SnGe₉ [I4̄m2] | the study of doping limits (r2SCAN+rVV10, against HSE06's band edges) | p-type pinning level E_pin − E_VBM -1.45 eV | n-type doping limit below the conduction band minimum -0.46 eV
Ca₂SeS [R3̄m] | the study of doping limits (r2SCAN+rVV10, against HSE06's band edges) | p-type pinning level E_pin − E_VBM -0.53 eV | n-type doping limit below the conduction band minimum -1.35 eV
Sn₄GeO₅ [P4/n] | the study of doping limits (r2SCAN+rVV10, against HSE06's band edges) | p-type pinning level E_pin − E_VBM -0.20 eV | n-type doping limit below the conduction band minimum -0.15 eV
ilmenite-type sodium metabismuthate | the study of doping limits (r2SCAN+rVV10, against HSE06's band edges) | p-type pinning level E_pin − E_VBM 1.98 eV | n-type doping limit below the conduction band minimum -1.47 eV
NaCuNb₂S₄ [P3m1] | the study of doping limits (r2SCAN, against HSE06's band edges) | p-type pinning level E_pin − E_VBM -0.11 eV | n-type doping limit below the conduction band minimum 1.36 eV
Ge₂Si₁₁ [Pnma] | the study of doping limits (r2SCAN, against HSE06's band edges) | p-type pinning level E_pin − E_VBM -0.98 eV | n-type doping limit below the conduction band minimum -0.67 eV
ZnSc₄Ga₂GeS₁₂ [P2₁] | the study of doping limits (r2SCAN, against HSE06's band edges) | p-type pinning level E_pin − E_VBM 1.28 eV | n-type doping limit below the conduction band minimum 0.74 eV | lesser of the p-type doping limit above EV and the n-type doping limit below EC 0.74 eV
Ca₂La₂NiO₇ [C2] | the study of doping limits (r2SCAN, against HSE06's band edges) | p-type pinning level E_pin − E_VBM 1.34 eV | n-type doping limit below the conduction band minimum 0.93 eV | lesser of the p-type doping limit above EV and the n-type doping limit below EC 0.93 eV
Sr₆Ge₂OS [P2₁/c] | the study of doping limits (r2SCAN, against HSE06's band edges) | p-type pinning level E_pin − E_VBM 0.38 eV | n-type doping limit below the conduction band minimum -0.55 eV
Cs2BaSrSi2Te6 [C2] | the study of doping limits (r2SCAN, against HSE06's band edges) | p-type pinning level E_pin − E_VBM 1.05 eV | n-type doping limit below the conduction band minimum 1.00 eV | lesser of the p-type doping limit above EV and the n-type doping limit below EC 1.00 eV
Lu2WO6 [P2/c] | the study of doping limits (r2SCAN, against HSE06's band edges) | p-type pinning level E_pin − E_VBM 1.50 eV
Mg₂TeSe [I4̄2d] | the study of doping limits (r2SCAN+rVV10, against HSE06's band edges) | p-type pinning level E_pin − E_VBM 0.38 eV | n-type doping limit below the conduction band minimum -0.39 eV | higher of the two doping limits, each measured into the gap from its band edge 0.38 eV
TlScO₃ [R3c] | the study of doping limits (r2SCAN, against HSE06's band edges) | p-type pinning level E_pin − E_VBM 0.96 eV | n-type doping limit below the conduction band minimum -0.51 eV
In₄Se₃ (tetraindium triselenide) [Pnnm] | the study of doping limits (r2SCAN+rVV10, against HSE06's band edges) | p-type pinning level E_pin − E_VBM 0.27 eV | n-type doping limit below the conduction band minimum -0.22 eV
CaTiSiO5 [C2/c] | the study of doping limits (r2SCAN, against HSE06's band edges) | p-type pinning level E_pin − E_VBM 1.77 eV | n-type doping limit below the conduction band minimum -0.28 eV
NaTh2O2Te2Cl [I4/mmm] | the study of doping limits (r2SCAN+rVV10, against HSE06's band edges) | p-type pinning level E_pin − E_VBM 1.19 eV
K3CuO2 [P41212] | the study of doping limits (r2SCAN, against HSE06's band edges) | p-type pinning level E_pin − E_VBM -0.24 eV | n-type doping limit below the conduction band minimum 0.60 eV
rock-salt BaTe [Fm-3m] | the study of doping limits (r2SCAN, against HSE06's band edges) | p-type pinning level E_pin − E_VBM -0.37 eV | n-type doping limit below the conduction band minimum -1.50 eV | higher of the two doping limits, each measured into the gap from its band edge -0.37 eV
MgZn₃O₄ [R3m] | the study of doping limits (r2SCAN, against HSE06's band edges) | p-type pinning level E_pin − E_VBM 0.00 eV | n-type doping limit below the conduction band minimum -1.73 eV
Bi₄ZnO₉ [P2/c] | the study of doping limits (r2SCAN, against HSE06's band edges) | p-type pinning level E_pin − E_VBM 1.34 eV
CdZn3S4 [I-42m] | the study of doping limits (r2SCAN+rVV10, against HSE06's band edges) | p-type pinning level E_pin − E_VBM -0.25 eV | n-type doping limit below the conduction band minimum 0.00 eV
orthorhombic silicon diphosphide [Pnma] | the study of doping limits (r2SCAN+rVV10, against HSE06's band edges) | p-type pinning level E_pin − E_VBM 0.28 eV | n-type doping limit below the conduction band minimum -0.65 eV | lesser of the p-type doping limit above EV and the n-type doping limit below EC -0.65 eV
HgIr2S4 [Fd-3m] | the study of doping limits (r2SCAN+rVV10, against HSE06's band edges) | p-type pinning level E_pin − E_VBM -0.37 eV | n-type doping limit below the conduction band minimum 0.38 eV
Ca₆N₂Te₃ [R3̄c] | the study of doping limits (r2SCAN, against HSE06's band edges) | p-type pinning level E_pin − E_VBM 0.41 eV | n-type doping limit below the conduction band minimum 0.05 eV